First-principles data

Task: estimate the rVV10 result for PbSnSSe (space group Pm).
Answer: lowest Γ-point phonon frequency excluding acoustic modes (imaginary reported as negative) 19.86 cm-1